compound, system, method, remark, activation energy from the adsorbed state [eV], saddle-point energy relative to the isolated reactants [eV]
"methylated amorphous SiO2 (a model of SiOCH), with 2.8 Si-CH3 and 1.4 OH per nm², carrying the product of O-H* + Ru(dmbd)(CO)3 → O-Ru(CO)3(dmbd·H)*", "reaction Ru(CO)3(dmbd·H)* + H2 → RuH(CO)3* + dmbd·H2, supercell area of 1.45 nm²", ωB97M-V//r2SCAN+rVV10, not checked against measurements; a higher saddle may lie on the way; one patch of a glass that a learned potential made; the slab may have a lower form, 1.07, 0.99